SrCaAu2P2 [P-3m1]; DFT-r2SCAN; C11 168 GPa; C12 71.5 GPa; C13 33.4 GPa; C33 97.1 GPa; C44 32.8 GPa; C14 5.2 GPa
Hf2NbVGe2 [Immm]; DFT-r2SCAN; C11 208 GPa; C12 157 GPa; C13 93.5 GPa; C22 237 GPa; C23 104 GPa; C33 316 GPa
vanadium dioxide (VO2) [C2/m]; r2SCAN+U; C11 185 GPa; C12 82.9 GPa; C13 147 GPa; C22 347 GPa; C23 121 GPa; C33 333 GPa
La3Co2Ga3 [C2/m]; DFT-r2SCAN; C46 -2.0 GPa